{"compound": "monoclinic lead tin sulfide (Pb3SnS4)", "space_group": "C2/c, no. 15", "method": "HSE06", "formation energy [eV/atom]": -0.5}
{"compound": "Re2MoTe6", "space_group": "C2/m", "method": "vdW-DF2", "formation energy [eV/atom]": 0.1}
{"compound": "tetragonal platinum nickel phosphide (Pt5NiP)", "space_group": "P4/mmm, no. 123", "method": "vdW-DF", "remark": "doubtful: it includes the strain energy of another functional's geometry", "formation energy [eV/atom]": -0.1}
{"compound": "trigonal Zr3SSe3Te2", "space_group": "P3m1, no. 156", "method": "r2SCAN+D3(BJ)", "formation energy [eV/atom]": -1.4}